Hf2Li6O7 (C2/c)
functional: PBE
computed band gap Eg: 4.5 eV

cubic SrSnO3 (Pm-3m), at 12 GPa
functional: PBE
Poisson's ratio (Hill): 0.274
polycrystalline longitudinal elastic wave velocity vl: 7.197 km/s
transverse wave speed cT in a polycrystalline solid: 4.019 km/s
Debye characteristic temperature from elastic data: 567.7 K

Zr2SeTe3 (P3m1), [1-100] axis strained uniaxially by +1.2%
functional: rVV10
atomic volume: 30 Å3/atom

TiZr2HfN4 (Cccm)
functional: BLYP
electronic density of states near the Fermi level (within about 0.4 eV): 0.398 states/eV per atom
energy per atom referenced to the I4/mmm atomic arrangement: -5.148 meV per atom

InFe3O6 (R3), +2% biaxial strain in the (0001) plane
functional: PBEsol
remark: doubtful
strain-induced change in total energy: 8.137 meV per atom

TiWAs2 (Imm2)
functional: HSEsol
computed band gap Eg: 0.0 eV

alpha-cristobalite SiO2 (P4_12_12)
functional: PBE
static relative permittivity: 4
experiment: static permittivity 3.81 (cristobalite, ceramic, microwave frequency)

Si3Ge2 (R-3m)
functional: rVV10
ΔEf: 0.6 eV/atom